{"formula": "ScSb2", "sg": "I4/mcm", "xc": "PBEsol", "C33 [GPa]": 83.88, "C44 [GPa]": 7.59, "directionally averaged bare plasma frequency [eV]": 4.069, "ab-plane unscreened plasma frequency [eV]": 3.474, "bare c-axis plasma frequency ωp,c [eV]": 5.053, "⟨ρλ⟩ (orientational average) [10⁻¹⁶ Ω m²]": 13.88}
{"formula": "AsCsK2O4", "sg": "I-42m, #121", "xc": "LDA", "C33 [GPa]": 47.10, "C44 [GPa]": 8.79, "Voigt-Reuss-Hill Poisson ratio ν_VRH": 0.382, "isotropic aggregate VP [km s⁻¹]": 3.855, "isotropic aggregate VS [km s⁻¹]": 1.685, "θD from elastic constants [K]": 213.1}
{"formula": "Al4Ti5Y", "sg": "P4/mmm, #123", "xc": "PBEsol", "C33 [GPa]": 146.8, "C44 [GPa]": 73.79, "Voigt-Reuss-Hill Poisson ratio ν_VRH": 0.280, "isotropic aggregate VP [km s⁻¹]": 6.384, "isotropic aggregate VS [km s⁻¹]": 3.526, "θD from elastic constants [K]": 454.6}
{"formula": "F2SeSr2", "sg": "I4/mmm, #139", "xc": "PBEsol", "C33 [GPa]": 101.9, "C44 [GPa]": 15.47, "Voigt-Reuss-Hill Poisson ratio ν_VRH": 0.304, "isotropic aggregate VP [km s⁻¹]": 4.277, "isotropic aggregate VS [km s⁻¹]": 2.272, "θD from elastic constants [K]": 277.6}
{"formula": "TiSnS2Te2", "sg": "P3m1", "xc": "optPBE-vdW", "C33 [GPa]": 26.03, "C44 [GPa]": 6.66, "Voigt-Reuss-Hill Poisson ratio ν_VRH": 0.275}
{"formula": "Al2C2La", "sg": "P-3m1, #164", "xc": "PBEsol", "C33 [GPa]": 283.7, "C44 [GPa]": 136.6, "directionally averaged bare plasma frequency [eV]": 4.493, "ab-plane unscreened plasma frequency [eV]": 5.409, "bare c-axis plasma frequency ωp,c [eV]": 1.429, "⟨ρλ⟩ (orientational average) [10⁻¹⁶ Ω m²]": 16.79}
{"formula": "Hf3NbPd2", "sg": "P4mm, #99", "xc": "PBEsol", "C33 [GPa]": 170.8, "C44 [GPa]": 81.78, "directionally averaged bare plasma frequency [eV]": 3.768, "ab-plane unscreened plasma frequency [eV]": 4.066, "bare c-axis plasma frequency ωp,c [eV]": 3.086, "⟨ρλ⟩ (orientational average) [10⁻¹⁶ Ω m²]": 16.02}
{"formula": "GaNZr2", "sg": "P6_3/mmc, #194", "xc": "PBEsol", "C33 [GPa]": 254.9, "C44 [GPa]": 111.3, "Voigt-Reuss-Hill Poisson ratio ν_VRH": 0.246, "isotropic aggregate VP [km s⁻¹]": 6.391, "isotropic aggregate VS [km s⁻¹]": 3.708, "θD from elastic constants [K]": 488.8}
{"formula": "Ag2BaTe2", "sg": "I4/mmm, #139", "xc": "r2SCAN", "C33 [GPa]": 74.89, "C44 [GPa]": 9.96, "Voigt-Reuss-Hill Poisson ratio ν_VRH": 0.344, "isotropic aggregate VP [km s⁻¹]": 3.024, "isotropic aggregate VS [km s⁻¹]": 1.475, "θD from elastic constants [K]": 159.7}
{"formula": "Ge2IrMg4Rh", "sg": "P-6m2, #187", "xc": "PBEsol", "C33 [GPa]": 137.9, "C44 [GPa]": 59.23, "Voigt-Reuss-Hill Poisson ratio ν_VRH": 0.263, "isotropic aggregate VP [km s⁻¹]": 5.273, "isotropic aggregate VS [km s⁻¹]": 2.991, "θD from elastic constants [K]": 384.1}
{"formula": "CSi2SrW2", "sg": "P4/mmm, #123", "xc": "HSE06", "C33 [GPa]": 246.5, "C44 [GPa]": 101.3, "Voigt-Reuss-Hill Poisson ratio ν_VRH": 0.208, "isotropic aggregate VP [km s⁻¹]": 6.073, "isotropic aggregate VS [km s⁻¹]": 3.687, "θD from elastic constants [K]": 477.6}
{"formula": "ScRh2PtB", "sg": "P4/mmm", "xc": "rev-vdW-DF2", "C33 [GPa]": 416.0, "C44 [GPa]": 58.59, "Voigt-Reuss-Hill Poisson ratio ν_VRH": 0.315, "isotropic aggregate VP [km s⁻¹]": 5.504, "isotropic aggregate VS [km s⁻¹]": 2.861, "θD from elastic constants [K]": 394.4}
{"formula": "Ba3Li2Zn", "sg": "P4/mmm, #123", "xc": "HSE06", "C33 [GPa]": 17.73, "C44 [GPa]": 10.64, "Voigt-Reuss-Hill Poisson ratio ν_VRH": 0.221, "isotropic aggregate VP [km s⁻¹]": 2.654, "isotropic aggregate VS [km s⁻¹]": 1.589, "θD from elastic constants [K]": 152.0}
{"formula": "Cd6Se3Te4Zn", "sg": "R3m, #160", "xc": "PBEsol", "C33 [GPa]": 77.53, "C44 [GPa]": 13.18, "Voigt-Reuss-Hill Poisson ratio ν_VRH": 0.349, "isotropic aggregate VP [km s⁻¹]": 3.405, "isotropic aggregate VS [km s⁻¹]": 1.641, "θD from elastic constants [K]": 175.6}
{"formula": "AlSc4Zn3", "sg": "R-3m, #166", "xc": "PBEsol", "C33 [GPa]": 191.4, "C44 [GPa]": 43.01, "Voigt-Reuss-Hill Poisson ratio ν_VRH": 0.254, "isotropic aggregate VP [km s⁻¹]": 5.685, "isotropic aggregate VS [km s⁻¹]": 3.265, "θD from elastic constants [K]": 410.4}
{"formula": "WSi5C6", "sg": "P3m1", "xc": "PBEsol", "C33 [GPa]": 519.7, "C44 [GPa]": 116.1, "Voigt-Reuss-Hill Poisson ratio ν_VRH": 0.225, "isotropic aggregate VP [km s⁻¹]": 9.196, "isotropic aggregate VS [km s⁻¹]": 5.481, "θD from elastic constants [K]": 818.9}
{"formula": "BaCuLaO4", "sg": "I4mm, #107", "xc": "PBEsol", "C33 [GPa]": 179.1, "C44 [GPa]": 61.67, "Voigt-Reuss-Hill Poisson ratio ν_VRH": 0.312, "isotropic aggregate VP [km s⁻¹]": 5.500, "isotropic aggregate VS [km s⁻¹]": 2.873, "θD from elastic constants [K]": 400.1}
{"formula": "B2Ti2Zr", "sg": "I4/mmm, #139", "xc": "PBEsol", "C33 [GPa]": 393.9, "C44 [GPa]": 128.2, "directionally averaged bare plasma frequency [eV]": 5.072, "ab-plane unscreened plasma frequency [eV]": 5.045, "bare c-axis plasma frequency ωp,c [eV]": 5.125, "⟨ρλ⟩ (orientational average) [10⁻¹⁶ Ω m²]": 8.265}
{"formula": "AlGe5Ni4Rh2", "sg": "I4/mmm, #139", "xc": "PBEsol", "C33 [GPa]": 215.7, "C44 [GPa]": 39.31, "Voigt-Reuss-Hill Poisson ratio ν_VRH": 0.429, "isotropic aggregate VP [km s⁻¹]": 4.826, "isotropic aggregate VS [km s⁻¹]": 1.703, "θD from elastic constants [K]": 246.3}
{"formula": "BaHfO8Sb2", "sg": "P-3m1, #164", "xc": "PBEsol", "C33 [GPa]": 91.21, "C44 [GPa]": 17.54, "Voigt-Reuss-Hill Poisson ratio ν_VRH": 0.332, "isotropic aggregate VP [km s⁻¹]": 4.178, "isotropic aggregate VS [km s⁻¹]": 2.097, "θD from elastic constants [K]": 268.8}
{"formula": "AsBO3Sr3", "sg": "P6_3/mmc, #194", "xc": "PBEsol", "C33 [GPa]": 81.31, "C44 [GPa]": 32.24, "Voigt-Reuss-Hill Poisson ratio ν_VRH": 0.225, "isotropic aggregate VP [km s⁻¹]": 5.097, "isotropic aggregate VS [km s⁻¹]": 3.038, "θD from elastic constants [K]": 374.0}
{"formula": "Pd2Si4TaV", "sg": "P4/mmm, #123", "xc": "HSE06", "C33 [GPa]": 260.4, "C44 [GPa]": 7.79, "Voigt-Reuss-Hill Poisson ratio ν_VRH": 0.444}
{"formula": "C2In2TaTi3", "sg": "P3m1, #156", "xc": "PBEsol", "C33 [GPa]": 267.6, "C44 [GPa]": 103.3, "Voigt-Reuss-Hill Poisson ratio ν_VRH": 0.218, "isotropic aggregate VP [km s⁻¹]": 6.010, "isotropic aggregate VS [km s⁻¹]": 3.610, "θD from elastic constants [K]": 484.6}
{"formula": "CoIn5Lu", "sg": "P4/mmm, #123", "xc": "HSE06", "C33 [GPa]": 127.8, "C44 [GPa]": 32.34, "Voigt-Reuss-Hill Poisson ratio ν_VRH": 0.292, "isotropic aggregate VP [km s⁻¹]": 3.776, "isotropic aggregate VS [km s⁻¹]": 2.048, "θD from elastic constants [K]": 244.5}